Simulation summary

[DFT-r2SCAN] Ga-Zn-O in the amorphous phase (Ga:Zn at. ratio 2:1), Zn atom (bonded to 5 O; 3.75 Å from the defect) at interstitial H (charge -1; as H on metal; nearest metals Ga at 1.7 Å, Ga at 1.8 Å, Zn at 2.7 Å, Zn at 3.0 Å and Ga at 3.1 Å) (remark: not checked against measurements; a learned potential made the glass; usually not the lowest form at this charge; without the cell's charged background, about 0.2 eV higher per unit of positive charge; with the core hole its sign may differ): initial-state Zn 1s binding energy relative to the average for zinc in the defect-free film = -0.48 eV, Zn 1s binding energy shift in the initial-state approximation, relative to the same atom without the defect = -0.36 eV
[rev-vdW-DF2] Co(Me-amd)2 adsorbed on Si-terminated CoSi2(111) precovered with 2.7 N(CH3)2 per nm², 1.49 nm² cell, Me-amd: N,N'-dimethylacetamidinate (remark: an adsorbed state may be short-lived): closest Co(ads)–Si(surf) contact = 2.20 Å, shortest bond from adsorbate Co to surface Co = 2.59 Å, closest N(ads)–Co(surf) contact = 2.04 Å, closest N(ads)–Si(surf) contact = 1.87 Å, longest C-N bond length in the adsorbate = 1.47 Å, length of the longest C-C bond within the adsorbed species = 1.51 Å
[DFT-r2SCAN] In-Zn-O in the amorphous phase (In:Zn at. ratio 1:1), O atom (bonded to 3 In; 3.56 Å from the defect) at an O vacancy (charge 0; the missing O was bonded to 3 In and 1 Zn; nearest metals Zn at 1.6 Å, In at 2.0 Å, In at 2.0 Å, In at 2.9 Å and In at 3.1 Å) (remark: such values missed their lab check; a learned potential made the glass): C_Q (e²qQ/h) of ¹⁷O = 5.65 MHz, quadrupole asymmetry parameter η = 0.46
[PBEsol on r²SCAN geometries] rearranged form of amorphous Si3N4 with F and NH, one impact of a neutral 50 eV Ar atom, incident along the normal, aimed at a point 0.1 Å from the middle of the widest gap between the top atoms, on a line that passes 0.24 Å from H 1.7 Å below the top and 0.37 Å from N 2.5 Å below the top, slab at 0 K, at the moment of the greatest force on the projectile (remark: not checked against measurements; one trajectory, not a mean; a learned potential made the glass): system potential energy measured from that of the unperturbed target and the free projectile = 11.70 eV
[DFT-r2SCAN] In-Zn-O in the amorphous phase (In:Zn at. ratio 1:5), Zn atom (bonded to 4 O; 3.70 Å from the defect) at an O vacancy holding one H (charge -1; as H on metal; the missing O was bonded to 2 In and 2 Zn; nearest metals Zn at 1.8 Å, Zn at 2.0 Å, In at 2.3 Å, In at 2.7 Å and Zn at 3.4 Å) (remark: such values missed their lab check; a learned potential made the glass; it may ionize in a larger cell; metals trap two of the electrons, and in HSE06 such forms are almost never as stable as charge +1; the sign means little, as η is near 1): ⁶⁷Zn C_Q = -20.3 MHz, quadrupole asymmetry parameter η = 0.90
[HSE06 band edges on the r²SCAN+rVV10 line-up] short-circuited metal-insulator-metal stack (metal: Ta(110), insulator: wurtzite Zn0.67Mg0.33O(0001)), 8 cation planes thick, ordered alloy with zigzag chains of the minority cation, bcc Ta strained to the film, single domain (remark: this method missed its lab check; an interface reacted; carriers spilled into the film in r2SCAN+rVV10, so barriers and fields reflect a pinned band edge, not the interface): Φn (P pointing away from the interface) = -0.02 eV, EC − EF at the interface that the polarisation points towards = 0.09 eV, hole Schottky barrier height with polarization pointing away from the interface = 3.48 eV, depth of the valence-band maximum below the electrode Fermi level (P toward the interface) = 3.37 eV
[HSE06-D3(BJ)//r²SCAN+rVV10] Ge(100)(2×1) with two H atoms per dimer (one on each Ge), etch step (*Ge)GeF3 → *GeF + GeF2(g) (GeF2 leaving; once the site has reacted with 2 HF), computational cell spanning 1.28 nm² in the surface plane (remark: its k-points omit Γ, so the gap may be too wide; may include the relief of strain in an etched pit): calculated post-step slab gap (thin slab, incl. surface states, free of gaseous products) = 1.89 eV, vacuum-referenced energy of the slab's highest occupied state after reaction and desorption of any volatile product = -5.29 eV, slab LUMO energy vs. vacuum after reaction, with any gas-phase product removed = -3.40 eV
[DFT-HSE06] near-interface H interstitial at coherently strained Al0.25Ga0.75As on GaAs(001), z = 7.0 Å into GaAs from interface 2, at charge +1 1 As and 1 Ga neighbours, at charge -1 1 Ga neighbours (remark: one site in one model): M_tot (spin) for charge state +1 = 0.00 μB, shortest bond length of the H atom, to As, charge state +1 = 1.527 Å, IAO charge of the H atom, charge state +1 = -0.05 e
[rev-vdW-DF2] clean MgO(100) slab, band of the Si-C stretch of CH3 bonded to Mg and Si (mixed with the symmetric Si-C stretch of CH3 bonded to Si; one mode per cell) at the reacting site after the step SiMe3(NMe2) → SiMe3* + NMe2*, cell covering 1.4 square nanometres (remark: not checked against measurements; the product may have lower forms): integrated IR absorption intensity per cell, polarised along the surface normal = 5.6 km/mol
[RPBE//r²SCAN+rVV10] initially bare GaN(10-10), after replacing 2 N by 3 O at 6.1 places per nm², reaction 2 N(surface) + 3/2 O2(g) → 3 O(surface) + N2(g), simulation cell with a 0.99 nm² cross-section parallel to the surface (remark: not checked against measurements): cumulative average reaction energy up to this coverage, starting from zero = -7.86 eV
[ωB97M-V/SMD//B3LYP-D4 with no outer waters] [Sc(C3H3O4)(H2O)5]2+ (solvent: water), pentagonal bipyramidal, singlet, ligand bound by 2 carboxyl O, protonated at carboxyl O; ligand, in any protonation state: malonate: HOMO energy level (E_HOMO) = -11.372 eV, E_LUMO (possibly a diffuse state) = 0.383 eV, continuum solvation energy = -882.5 kJ mol⁻¹, molecular dipole moment referenced to the center of mass = 15.59 D
[DFT-PBEsol] bixbyite In2O3 (Ia-3, no. 206), arsenic replacing oxygen, q = +3, off-site relaxation to a geometry resembling As_i + neighboring vacancy: shortest As–O distance among the neighbors of As and of its initial site = 1.84 Å, stretching constant k(As–O) for the nearest O among atoms neighboring As or its starting site = 13.6 eV/Å², As–O distance for the 2nd nearest O atom among the neighbors of As and of its initial site = 1.85 Å, k_stretch(As–O) for the 2nd nearest O neighbouring As or its starting site = 12.9 eV/Å², shortest As–In distance among the neighbors of As and of its initial site = 2.55 Å, stretching constant k(As–In) for the nearest In among atoms neighboring As or its starting site = 8.2 eV/Å²
[LDA on r²SCAN+rVV10 geometries] free-standing 6-cation-layer (0001) slab of hexagonal P-3m1 La2O3, p(2×2), bare surfaces, 1 Lu_La per 53 Å² cell in the first subsurface cation layer, hkl on a = 3.9, b = 3.9, c = 6.1 Å (remark: the same calculation in r2SCAN+rVV10 missed its lab check): Lu segregation energy relative to the film centre, negative when favourable = -0.316 eV per Lu
[r²SCAN on HSE06 geometries] C (Fd-3m, no. 227), substitutional rhenium impurity, charge 0, spin 1/2, about D2d symmetry, nucleus: C with 4 C at 1.51 to 1.56 Å, 2.6 Å from the atom with the most spin, mean of 8 alike: spin density integrated over the atom's Voronoi cell = 0.009 electrons
[LAK on r²SCAN geometries] MgZnO2 (Pmc21) with Nb on 3.12% of the Mg sites (6.6×10²⁰ cm⁻³), ordered alloy, periodic array of neutral dopants, at the undoped r2SCAN lattice, no spin-orbit coupling (remark: not checked against measurements): Fermi energy referenced to the CBM (RBA, dopant-free host, same electron density) = 0.740 eV, rigid-band density of states at the Fermi level of the undoped host at the same electron concentration = 1.6e+21 per eV per cm³
[RPBE//rev-vdW-DF2] surface reaction CO(ad) → C(ad) + O(ad) on Mo(110) with coadsorbed iodine at 6.2 atoms/nm², 1.12 nm² of surface per periodic cell (remark: not checked against measurements): reaction energy at infinite separation of the adsorbed species = -0.93 eV
[TASK on r²SCAN geometries] BAs:Sn (F-43m, [Sn] = 2.3×10²¹ cm⁻³, 6.25% of the B sublattice), periodically doped with neutral impurities, r2SCAN cell parameters from before doping, excluding SOC (remark: the same calculation in HSE06 missed its lab check): calculated band-gap change ΔEg for jellium electron doping of the pure host to the same carrier concentration = -0.039 eV, optical mass of the pristine host at the same free-electron density with compensating jellium = 0.386 m_e, bare plasma frequency ωp of the dopant-free host with equally many electrons in jellium = 2.85 eV
[HSE06 ΔSCF] HfO2/Si(001) stack, O atom (bonded to 1 Si at 1.64 Å and 1 Sb at 2.02 Å with an angle of 144°; bonded to the added Sb; 0.3 Å into the amorphous HfO2 from the interface) at a Si dangling bond (backed by two Si and one O) with Sb in place of the Si (charge 0; 0.1 Å into the Si from the interface) in a stack (remark: atoms' shifts narrowly missed their lab check; one small model of the interface): ΔEB(O 1s) relative to the same atom in the defect-free system = -0.79 eV
[PBEsol on HSE06 geometries] β-Ga2O3, complex of magnesium replacing gallium and interstitial gallium, charge +1, spin 1/2, on the Ga site with 6 O at a mean 2.00 Å, about C1 symmetry, nucleus: O with 2 Ga at 1.82 Å and 1 Mg at 2.05 Å, 2.92 Å from the atom with the most spin (remark: this charge is never the stable one): ¹⁷O isotropic hyperfine coupling constant = -67.9 MHz, anisotropic ¹⁷O hyperfine coupling constant b (A∥ = a + 2b) = -12.1 MHz, ¹⁷O quadrupole coupling constant = 4.60 MHz, spin density integrated over the atom's Voronoi cell = 0.083 electrons
[RPBE on r²SCAN geometries] ScAl3 (Pm-3m, no. 221), vacancy-mediated migration of rhenium, replacing aluminum, with an aluminum-site vacancy as its partner (remark: not checked against measurements; activation energies built on it missed their lab check): migration barrier in all three dimensions = 2.32 eV, E_saddle,max (solute hops) − E_min (solute–vacancy pair) = 2.32 eV
[RPBE on r²SCAN+rVV10 geometries] individual Zr atom on a free-standing 1H-WS2 membrane with a hole of one W atom and the six S atoms bonded to it (remark: the same calculation in r2SCAN+rVV10 missed its lab check; the empty opening is metastable): −ΔE_ads at the most stable site, relative to the free atom = 8.70 eV, relative energy of the permeation transition state (reference: isolated atom) = -8.39 eV, most favorable site energy, adatom on the perfect sheet as reference = -6.94 eV, ETS for penetration vs. adatom on the pristine sheet = -6.64 eV
[DFT-r2SCAN] TaSi2 (P6_222, no. 180), gallium at an interstitial site (remark: not checked against measurements; it pushes an atom of Si off its site): dissolution energy of Ga, referenced to bulk Ga = 4.37 eV
[rev-vdW-DF2//r²SCAN+rVV10] initially bare Nb(110), after adsorbing 6.5 S per nm², removal of one surface atom as Nb(g), 0.92 nm² cell (remark: not checked against measurements; an upper bound): removal energy at the easiest site found, with any ligands taken from the surface = 7.96 eV
[r²SCAN+rVV10] clean InAs(110) slab, band of the In-Cl stretch of Cl bonded to In (one mode per cell) at the reacting site after the step MoO2Cl2 → MoO2Cl* + Cl*, cell covering 1.6 square nanometres (remark: the product may have lower forms): harmonic vibrational wavenumber ν̃ = 320 cm-1
[DFT (LDA)] monoclinic (P21/c) ZrO2 with V on 6.25% of the cation sites and N on 3.12% of the anion sites, stress-free, one quasi-random Zr30V2O62N2 cell: average clamped static dielectric constant = 20.4, smallest principal component of the clamped static dielectric tensor = 17.3, intermediate principal static dielectric constant at constant strain = 21.8, highest principal static relative permittivity at constant strain = 22.1
[DFT-HSE06] monoclinic ZrO2 (P2_1/c, no. 14), interstitial zirconium, spin-polarized, total moment 1 μB at charge state +3 and 0 μB at charge state +2: (+2/+3) charge transition level above the VBM = 3.68 eV, (+2/+3) charge transition level below the CBM = 1.61 eV
[RPBE ΔSCF on r²SCAN+rVV10 geometries] pristine tungsten (110) substrate, C atom (bonded to 2 H, C and Ru, and to W of the surface) of intact adsorbed RuCpEt(CO)2, surface coverage 0.88 nm⁻² (remark: not checked against measurements): core-level C 1s binding-energy shift (relative to C bonded to 2 H, C and Ru in gaseous RuCpEt(CO)2, after adding the adsorbate-free surface's work function) = -0.64 eV
[r²SCAN+rVV10] perovskite-type BaZrO3 co-doped on the Zr sublattice with 1 In and 1 Nb per 8 formula units, minimum-energy configuration among those sampled, fully optimized, P-1 symmetry, a ≤ b ≤ c in pseudocubic notation (remark: this method missed its lab check; its symmetry isn't settled): soft TO mode frequency for E ∥ a = 93 cm-1, polar soft-mode frequency ωSM along b = 93 cm-1, soft-mode frequency along the c axis = 113 cm-1, relative weight of the soft mode in the phonon part of the permittivity (E ∥ a) = 0.28, b-axis soft-mode contribution normalized to the b-axis ionic dielectric constant = 0.30, fractional soft-mode contribution to ε_ion along c = 0.45
[BEEF-vdW on rescaled rev-vdW-DF2 geometries] outward diffusion of P at the Ni-terminated δ-Ni2Si(100) surface, axes b < a < c, 1.9 P atoms/nm², from its most stable site up to 2.15 Å deep to that on the surface (remark: not checked against measurements; a host atom moved far off its site; the highest saddle may be that of a move along the surface; the saddle leads to a state with a displaced host atom; not the effective barrier, as the route passes a lower minimum that would trap the atom): energy of the saddle point relative to the starting site, without zero-point energy = 0.49 eV
[HSE06 on r²SCAN geometries] amorphous In-Ga-Zn oxide (In:Ga:Zn = 1:3:6), Zn atom (bonded to 5 O; 3.91 Å from the defect) at an O vacancy with one H 4.0 Å away (charge -1; as H on metal; the missing O was bonded to 2 Ga and 2 Zn; the metals nearest to the vacant site are Ga at 1.3 Å, Zn at 1.8 Å, Zn at 2.0 Å, Zn at 3.1 Å and Ga at 3.6 Å) (remark: such values missed their lab check; a learned potential made the glass; metals trap two of the electrons, and in HSE06 such forms are almost never as stable as charge +1; includes a lasting rearrangement of the glass): ⁶⁷Zn C_Q = 17.4 MHz
[r²SCAN+rVV10] HfO2:Sc (Pca2₁, 12.5% cation-site substitution, 3.12% of O sites vacant for charge balance), (111)-oriented film at -2% epitaxial strain, biaxial, one Hf28Sc4O62 special quasirandom structure, uniform switching through the Pbcm phase, oxygen ions passing through the cation planes (remark: includes an atom's hop to another site): mean displacement of the anion sublattice relative to the cation sublattice = 0.748 Å, path-averaged dynamical charge of the anion = -2.02 e
[r²SCAN+rVV10//rev-vdW-DF2] Al(N(CH3)2)2Cl → Al(N(CH3)2)Cl + N(CH3)2 (all species adsorbed, Ni2Al3(10-11), Al termination) (remark: the same calculation in rev-vdW-DF2 missed its lab check): transition-state energy relative to the adsorbed reactant = 0.93 eV, saddle-point energy with respect to the gaseous reactant = -2.64 eV